Calculated properties

orthorhombic zirconium(IV) oxide in Pca21, Re_Zr center, with the pure elements as reservoirs / HSE (remark: a hybrid suits this metal reservoir poorly; not checked against measurements) / E_form at the VBM (q = -1): 11.97 eV / E_form at the VBM (q = -3): 21.41 eV